BaPdAlSi2 (I4mm) was studied in PBEsol, where its formation energy equals -0.54 eV/atom.

Ca2LaNbO6 (I4/m) was studied in HSE06, where its theoretical E_g equals 4.47 eV.

Within BLYP, HfZr2Pd (P4/mmm) is found to have a DOS within ~0.2 eV of E_F of 0.962 states/eV per atom.

SnSi2Ge3 (Cm) (+2% biaxial strain in the (001) plane, other dimensions held) was studied in r2SCAN (remark: without LO-TO splitting), where its top zone-centre optical mode equals 435 cm-1.

Mo3CuAl2 (Pm) (in the Ti3CuAl2 lattice) was studied in optB88-vdW, where its DOS within ~0.2 eV of E_F equals 0.742 states/eV per atom.

Within PBEsol, Ca2AlAsO6 (Fm-3m) (in the Sr2AlAsO6 lattice) (remark: without LO-TO splitting) is found to have a top zone-centre optical mode of 793 cm-1.

In4C2SSe (I-4) was studied in PBEsol, where its hole effective mass m_h* harmonically averaged over directions equals 0.128 m0, its Voigt–Reuss–Hill shear modulus equals 36.33 GPa, its Young's modulus (Voigt–Reuss–Hill average) equals 95.08 GPa, its elastic stiffness coefficient c11 equals 116.6 GPa and its elastic stiffness coefficient c12 equals 66.12 GPa.

BaAgGa3 (I-4m2) (on the lattice of BaMgGa3) was studied in PBEsol, where its DOS within ~0.2 eV of E_F equals 0.434 states/eV per atom.

Nb3AuN (Pm-3m) was studied in r2SCAN, where its DOS within ~0.2 eV of E_F equals 0.817 states/eV per atom, its isotropically averaged Drude plasma energy equals 4.590 eV and its direction-averaged resistivity scaling figure of merit (ρ_0λ) equals 8.766 10⁻¹⁶ Ω m².

Within PBEsol, ScGaN2 (Cmmm) is found to have a theoretical minimum direct energy gap of 0.978 eV.

Within LDA, bismuth arsenate (I4_1/a) is found to have a formation energy of -1.61 eV/atom. As measured, BiAsO4 (phase not stated) has a formation enthalpy of -795.21 kJ/mol (298.15 K).

Within SevenNet-l3i5 (machine-learned potential), In5As3S3 (Pmm2) is found to have a mean atomic volume of 29.8 Å³/atom.

Within PET-MAD-S 1.6 (machine-learned potential), chalcopyrite copper aluminum disulfide (I-42d) (P = 8 GPa) is found to have an average lattice thermal conductivity at 300 K of 5.037 W/m-K, a basal-plane (⊥ c) lattice thermal conductivity at T = 300 K of 5.132 W/m-K, a lattice thermal conductivity κ_L along c at 300 K of 4.849 W/m-K and an isotropic average of the lattice thermal conductivity tensor at 300 K in the absence of isotopic disorder of 5.064 W/m-K.

Within r2SCAN+rVV10, rhombohedral vanadium sesquioxide (+2.4% uniaxial strain parallel to [0001]) is found to have a magnetization M of 0.80 μB per atom.

Within r2SCAN, LaV2CoIr (Cmcm) (in the LaTi2CoIr lattice) is found to have a minimum optical phonon frequency ω_min at the Γ point (imaginary modes negative) of 96.29 cm-1.

Within r2SCAN, Rb2BaThS4 (P2/m) is found to have an average S-site bond length (first coordination sphere) of 2.841 Å.